DFT results

With r2SCAN, we obtain for WRuRhPt [#47] a worst-axis resistivity scaling figure of merit ρ0 × λ of 8.74 ×10⁻¹⁶ Ω m².